According to rev-vdW-DF2, Cl6 K1 Ti2 in P-31m has a theoretical density of 2.44 g cm⁻³ and an energy relative to competing phases of 40 meV atom⁻¹.
According to r2SCAN, BaAg2Sn2 in I4/mmm has a theoretical density of 7.25 g cm⁻³, an energy relative to competing phases of -13 meV atom⁻¹, a cohesive energy of 3.29 eV atom⁻¹ and a N(E$_{F}$) of 0.35 per eV per atom. In experiments on BaAg2Sn2 (I4/mmm), the density is 7.47 g/cm³ (ThCr2Si2 type, X-ray density, X-ray diffraction).
According to r2SCAN, cesium lithium scandium iodide (Cs$_{2}$LiScI$_{6}$) in #225 has a theoretical density of 4.37 g cm⁻³, an energy relative to competing phases of 16 meV atom⁻¹ and a cohesive energy of 3.04 eV atom⁻¹.
At the PBE level, the Co-Ni compound CoNi in #194 shows a theoretical density of 8.96 g cm⁻³, an energy relative to competing phases of 28 meV atom⁻¹, a cohesive energy of 4.88 eV atom⁻¹ and a N(E$_{F}$) of 1.19 per eV per atom.
At the r²SCAN+U level, CsCoF3 in R-3m shows a theoretical density of 4.96 g cm⁻³ and an energy relative to competing phases of -23 meV atom⁻¹.
According to r²SCAN+rVV10, cesium copper thorium selenide (CsCuThSe$_{3}$) in #63 has a theoretical density of 6.11 g cm⁻³, an energy relative to competing phases of -73 meV atom⁻¹ and a cohesive energy of 4.79 eV atom⁻¹.
According to r2SCAN, Pt(BF4)F in P4/n has a theoretical density of 5.53 g cm⁻³, an energy relative to competing phases of 143 meV atom⁻¹ and a cohesive energy of 4.41 eV atom⁻¹.
At the r²SCAN+rVV10 level, KAsTe$_{2}$ in #166 shows a theoretical density of 4.83 g cm⁻³, an energy relative to competing phases of 68 meV atom⁻¹ and a cohesive energy of 2.72 eV atom⁻¹.
According to r2SCAN, YScGe2 in Amm2 has a theoretical density of 5.52 g cm⁻³, an energy relative to competing phases of 32 meV atom⁻¹, a cohesive energy of 4.88 eV atom⁻¹ and a N(E$_{F}$) of 0.47 per eV per atom.
At the r²SCAN+rVV10 level, Ag2 Cl6 U1 in P321 shows a theoretical density of 5.62 g cm⁻³ and a cohesive energy of 3.71 eV atom⁻¹.
At the r²SCAN+rVV10 level, Cs$_{2}$H$_{2}$S$_{3}$O$_{11}$ in #5 shows a theoretical density of 3.04 g cm⁻³, an energy relative to competing phases of 32 meV atom⁻¹ and a cohesive energy of 4.19 eV atom⁻¹.
At the PBE level, cesium nickel chloride (Cs$_{2}$NiCl$_{4}$) in #139 shows a theoretical density of 3.61 g cm⁻³, an energy relative to competing phases of 33 meV atom⁻¹ and a cohesive energy of 3.14 eV atom⁻¹.
At the r²SCAN+rVV10 level, manganese nickel arsenide (MnNiAs) in #62 shows a theoretical density of 7.63 g cm⁻³, a cohesive energy of 4.22 eV atom⁻¹ and a N(E$_{F}$) of 0.25 per eV per atom.
According to r²SCAN+D4, ordered NbI$_{2.5}$Br$_{1.5}$ in #1 has a theoretical density of 5.05 g cm⁻³ and an energy relative to competing phases of 17 meV atom⁻¹.
According to PBE, tungsten osmium boride (WOs$_{2}$B$_{6}$) in #194 has a theoretical density of 12.54 g cm⁻³, an energy relative to competing phases of -11 meV atom⁻¹, a cohesive energy of 7.24 eV atom⁻¹ and a N(E$_{F}$) of 0.25 per eV per atom.
At the r2SCAN level, silver hydrosulfide (AgSH) in #40 shows a theoretical density of 4.38 g cm⁻³, an energy relative to competing phases of 9 meV atom⁻¹ and a cohesive energy of 2.85 eV atom⁻¹.